Calculated properties

Formula	Space group	System	Theory	Remark	Result
a-InGaZnO4 obtained at a quenching rate of 270 K ps⁻¹	-	In atom (neighbours O at 2.10, 2.11, 2.12, 2.12 and 2.29 Å; nearest metal Ga at 3.33 Å; 2.24 Å from the defect) at an O vacancy (charge +2; the missing O was bonded to 3 In and 1 Ga; nearest metals In at 2.0 Å, In at 2.2 Å, Ga at 2.8 Å, In at 2.8 Å and In at 3.5 Å)	r²SCAN	not checked against measurements; a learned potential made the glass; the structure isn't a minimum in HSE06; includes a lasting rearrangement of the glass; without the cell's charged background, about 0.2 eV higher per unit of positive charge; with the core hole its sign may differ	initial-state In 1s binding-energy shift (relative to its element's mean in the defect-free film) 0.14 eV; initial-state In 1s binding-energy shift (relative to the same atom without the defect) 0.47 eV
Cu2O(100) with 5.6 bridging OH per nm² (a model of copper's native oxide)	-	reaction C6H6N* + H2 → aniline + H* at a full inhibitor layer of aniline (bound by aniline + OH* → C6H6N* + H2O; 4.2 per nm²), 1.43 nm² cell	r2SCAN+rVV10	-	Bader charge of the reacting N atom at the transition state -1.19 e
an adlayer of atomic Cl on Ni/Si-terminated NiSi(111)	-	1.16 nm² cell	rev-vdW-DF2	-	work function (0.9 per nm²) 5.08 eV; mean Bader charge per adsorbate (0.9 per nm²) -0.73 e; work function (3.5 per nm²) 5.40 eV; mean Bader charge per adsorbate (3.5 per nm²) -0.72 e; work function (5.2 per nm²) 5.55 eV; mean Bader charge per adsorbate (5.2 per nm²) -0.71 e
near-interfacial Si DB (three back bonds to C) with added H in a stack of SiO2 on (11-20)-face 4H-SiC	-	0.8 Å into the 4H-SiC from interface 2	HSE06	one site in one model	net spin moment (charge state 0) 0.00 μB
cyclo[C(CCHO)CCHCHCH]* + O* → cyclo[C(CCO)CCHCHCH]* + OH* on Rh(211)	-	-	RPBE//rev-vdW-DF2	not checked against measurements	reaction energy (each species adsorbed separately) -0.31 eV
SiO2 glass	-	reaction Si-O + HF → Si-F + H-O of one molecule with one Si-O bond, one representative site, d(Si–O) = 1.63 Å, ∠Si–O–Si = 126°, attacked Si bound to 4 O, leaving O to 2 Si	rev-vdW-DF2 on r2SCAN+rVV10 geometries	barely checked against measurements; a learned potential made the glass; probably about 0.2 eV too low, to judge by coupled cluster on molecules; the highest of 2 saddles	transition-state energy (relative to the free gas and the empty glass) 0.99 eV; activation barrier (from the molecule's lowest state beside the bond) 1.37 eV
Li adsorbed on free-standing single-layer 2H-WS2	-	-	r2SCAN+rVV10 with spin–orbit coupling	a shallow level, mostly set by the cell's size; depends on the cell's size; such values missed their lab check	transition level above valence band (+1/0) 1.30 eV; transition level below conduction band (+1/0) 0.41 eV; transition level relative to the vacuum level (+1/0) -4.42 eV
Al on Si's site in a stack of amorphous SiO2 between W(110) electrodes with 1.8 more O per nm²	-	3.0 Å from the electrode's outer plane at interface 1, in the amorphous SiO2, at a site bonded to 4 O, 8.8×10¹³ per cm²	LAK	one site in one model; includes another atom's leaving its site; includes a wider rearrangement of the stack; another form of the defect shifts it differently; only its sign was checked against measurements	shift of the electron barrier (positive if the effective work function rises) 0.38 eV
ZB InP	-	Hf substituting for In (Hf_In)	HSE06	this method missed its lab check	highest stable charge 1 e; lowest stable charge 0.00 e
H interstitial in 2:1:2 (In:Ga:Zn) amorphous In-Ga-Zn oxide	-	-	r²SCAN	a learned potential made the glass; the activation energy is too high, to judge by measurements	standard deviation over samples of the long-range migration barrier from the deepest site (charge +1) 0.18 eV
wurtzite CoO(0001) with 5.7 bridging OH per nm² (a model of cobalt's native oxide)	-	reaction O-H* + HfCp(OMe)3 → O-Hf(C5H5)(OMe)2* + MeOH (HfCp(OMe)3 = (cyclopentadienyl)trimethoxohafnium), 1.40 nm² cell	HSE06-D3(BJ)//r2SCAN+rVV10	not checked against measurements	reaction energy (from the separated reactants to the adsorbed products) -1.76 eV; reaction energy (from the separated reactants to the separated products) -1.17 eV; desorption energy of the gaseous product 0.60 eV
monoclinic HfO2	P21/c, #14	Co interstitial (Co_i), energetically preferred configuration in each charge state	HSE06	the supercell may bias an open shell's anisotropy; not checked against measurements	transition level above the valence band top at a hydrostatic volume change of -1.5% (+2/+1) 3.066 eV; transition level above the valence band top at a hydrostatic volume change of +1.5% (+2/+1) 3.052 eV; transition level above the valence band top at -2% biaxial strain in the (001) plane (+2/+1) 3.066 eV; transition level above the valence band top at +2% biaxial strain in the (001) plane (+2/+1) 3.081 eV; transition level above the valence band top at -1% strain under uniaxial stress along [100] (+2/+1) 3.058 eV; transition level above the valence band top at +1% strain under uniaxial stress along [100] (+2/+1) 3.049 eV
H3PO4 + GeH3(OH) → H2O + P(O)(OH)2(OGeH3) (in water)	-	1 mol dm⁻³ in pure water, undissociated forms, no explicit solvent	PBE0-D3(BJ)/SMD//B3LYP-D4	checked against only a few measurements	Gibbs energy of reaction at 25 °C -11.2 kJ/mol
the reaction MoO(CH3)Cl3* → MoOCl3* + CH3* on Mo(111)	-	-	harmonic transition-state theory on optB88-vdW//rev-vdW-DF2	the same calculation in rev-vdW-DF2 missed its lab check on barriers; only an estimate, as no saddle converged; a reactant or product has no intact minimum; further bonds break past the saddle	log10 of the forward rate constant in s⁻¹ (200 °C) 4.5; log10 of the forward rate constant in s⁻¹ (300 °C) 6.3; log10 of the forward rate constant in s⁻¹ (400 °C) 7.5
one added water molecule (whole or as two hydroxyls) in amorphous In-Ga-Zn oxide (In:Ga:Zn = 1:1:2)	-	charge 0, as two hydroxyls, with O bonded to Ga at 1.91 Å, In at 2.13 Å, and O bonded to Zn at 1.98 Å, In at 2.21 Å	r²SCAN	a learned potential made the glass	highest harmonic wavenumber of the defect's atoms, with the host held 3263 cm-1; mean Bader charge of that O -1.29 e
amorphous Al2O3 surface at a coverage of 7.2 OH per nm²	-	N atom (in C10H31N5Ta; bonded to H, 2 C and Ta; donating an H bond to O) of reacted Ta(NMe2)5 (turned into C10H31N5Ta (with H from the slab, on O)), θ = 0.45 nm⁻²	PBEsol ΔSCF on r2SCAN+rVV10 geometries	not checked against measurements; one small patch, and a learned potential made the glass; the surface is metastable, as it has a lower form; other products may be lower	core-level N 1s binding-energy shift (relative to N bonded to 2 C and Ta in gaseous Ta(NMe2)5, the mean over its unlike such atoms) 1.52 eV